First-principles data

Formula & Space group & Case & Functional & Remark & Result \\
\hline
Li4Na2HgPb & P4/mmm & - & SCAN & - & calculated VBM–CBM gap 0.00 eV \\
NbTiO4 & #115 & - & PBE & - & average DOS within approximately ±0.2 eV of the Fermi level 0.705 states/eV per atom; electron spin polarization in an energy window around E_F 84.04 %; max. atomic spin moment m_s 0.462 μB \\
VTiP2 & #44 & under biaxial strain of +0.8% in the (010) plane & PBEsol & doubtful: the smearing may have much effect on the result & average DOS within approximately ±0.2 eV of the Fermi level 0.954 states/eV per atom; average Fermi velocity 1.770 10⁵ m/s; max. atomic spin moment m_s 0.000 μB \\
CaCuO2 & P4/mmm & - & PBEsol & - & average DOS within approximately ±0.2 eV of the Fermi level 0.172 states/eV per atom; average Fermi velocity 6.745 10⁵ m/s \\
NaVO2S & P4/mmm & - & PBEsol & - & lowest optical-branch frequency at the BZ center (negative for an imaginary mode) -428.7 cm-1 \\
SnSi5 & #11 & - & PET-MAD-S 1.6 (machine-learned potential) & - & volume per atom 22.3 Å3/atom \\
YSc2InN4 & Cm & - & PBE & - & m_h* (harmonic average over directions) 0.420 m₀ \\
AlGaInP3 & #44 & under biaxial strain of +1.5% in the (001) plane & MACE-MPA-0 (machine-learned potential) & - & volume per atom 22.9 Å3/atom \\